wurtzite AlN (space group P63mc), interstitial O, charge -1, spin 1/2, about Cs symmetry, nucleus: Al with 4 N at 1.77 to 1.91 Å, 1.77 Å from the atom with the most spin
functional: DD-PBE0 on HSE06 geometries
remark: this charge is never the stable one; the isotropic part lacks core polarization
isotropic ²⁷Al hyperfine coupling a: -28.2 MHz
axial ²⁷Al hyperfine coupling b (A∥ = a + 2b): 2.11 MHz

alpha-Al2O3 (space group R-3c), Fe on Al's site, charge -2, spin 3/2, about C3 symmetry, nucleus: Al with 6 O at 1.77 to 2.03 Å, 3.1 Å from the atom with the most spin, mean of 3 alike
functional: HSE
remark: the isotropic part lacks core polarization
isotropic ²⁷Al hyperfine coupling a: 0.67 MHz
axial ²⁷Al hyperfine coupling b (A∥ = a + 2b): 0.68 MHz